First-principles data

Formula & Symmetry & Method & Result \\
\hline
LiCd2GaS4 & I-42m & DFT (PBEsol) & mean electronic dielectric constant ε$_∞$ 5.542; n$_{avg}$ (long-wavelength limit, mean over directions) 2.354 \\
cubic LiCaCoH$_6$ & F$\bar{4}$3m, #216 & DFT-LDA & mean electronic dielectric constant ε$_∞$ 4.602; n$_{avg}$ (long-wavelength limit, mean over directions) 2.145; birefringence Δn (n$_e$ − n$_o$) 0.000 \\